Calculated properties

- calcium zinc vanadium oxide CaZn15V16O48 in P1, no. 1: r²SCAN+U (remark: the magnetic order is undecided) net magnetic moment μ 0.20 Bohr magnetons per atom
- Nd5GeS4 in I4/m, no. 87: r²SCAN+rVV10 (remark: 4f moments left out) net magnetic moment μ 0.00 Bohr magnetons per atom
- Mn2GeI6 in P-31m, no. 162: r²SCAN+U+rVV10 net magnetic moment μ 0.00 Bohr magnetons per atom
- sodium niobium telluride NaNb6Te8 in P-3, no. 147: r²SCAN+rVV10 net magnetic moment μ 0.00 Bohr magnetons per atom